DFT results

Calculations on chd adsorbed on Rh(111) precovered with 9.9 F per nm² (1.01 nm² cell, chd: 1,3-cyclohexadiene) with rev-vdW-DF2 yield a shortest adsorbate-to-substrate C–Rh bond distance of 2.15 angstrom, a shortest adsorbate-to-substrate H–Rh bond distance of 1.78 angstrom, a longest C–C bond in the adsorbed species of 1.52 angstrom and a length of the C–H bond in the adsorbed state of 1.22 angstrom.